First-principles data

Ti2ZnC (space group P63/mmc) by r²SCAN -> a-axis plasma energy 5.0 eV, c-axis plasma frequency 2.1 eV
Y2Ti2O5Se2 (space group I4/mmm) by r²SCAN -> static dielectric constant ε0 43.2